{"formula": "hydroxylated monoclinic ZrO2 (-111) facet with 4.5 μ-OH groups per nm²", "case": "surface Zr atom (bonded to 6 O; 1.9 Å below the adsorbate-free surface's top heavy atom) beside the adsorbed product of the step O-H* + (O)2Zr(NMe2)2* → (O)3Zr(NMe2)* + HNMe2 (earlier: Zr(NMe2)4 binds at O-H and loses NMe2 as HNMe2, then the grafted group loses NMe2 as HNMe2 to another O-H), surface concentration Γ = 0.75 nm⁻²", "xc": "HSE06 ΔSCF on r2SCAN+rVV10 geometries", "remark": "its lab check passed, but had no case like this; the product may have lower forms; less sure for a transition metal in a compound", "core-level Zr 3d5/2 binding-energy shift (relative to the substrate's own line) [eV]": -0.04}